## amorphous Al2O3 with 7.2 OH per nm², reaction Ru(cymene)(chd) → Ru(cymene)* + chd (Ru(cymene)(chd) = (1,3-cyclohexadiene)(p-cymene)ruthenium), 1.11 nm² cell
r2SCAN+rVV10 results
remark: crowded by its periodic images; one patch of a glass that a learned potential made; the saddle may be that of another motion; the slab has a lower form
Bader charge of the reacting O atom at the transition state: -1.44 e
Bader charge of the reacting Ru atom at the transition state: 0.73 e